Calculated properties

Q: What does RS-DDH give for wolframite-type gallium tantalate?
A: The computed minimum direct band gap is 5.622 eV and the median energy of optical transitions is 10.62 eV.

Task: estimate the HSEsol result for monoclinic Na$_{2}$SiSe$_{3}$ (space group P2$_{1}$/c) (lattice fixed to that of Ag$_{2}$SiSe$_{3}$).
Answer: computed minimum direct band gap 3.307 eV